DFT results

Stillinger-Weber (force field) gives monoclinic Zn₆S₅Te (Cm, monoclinic) a mean atomic volume of 21.4 Å³/atom.